Computed values

formula & theory & remark & Schottky barrier to the conduction band [eV] & Schottky barrier to the valence band [eV] & measured \\
\hline
Mg(0001) contact to cubic ZnS(110) & r2SCAN+rVV10 with HSE06 band edges & this method failed a lab check: a barrier's change between two metals on one substrate & 1.20 & 2.21 & Mg on ZnS: Schottky barrier for electrons 0.82 eV (298 K, vacuum-cleaved surface, photoresponse) \\
Ta contact on SiGe(110) & r2SCAN with HSE06 band edges & - & 0.618 & 0.417 & - \\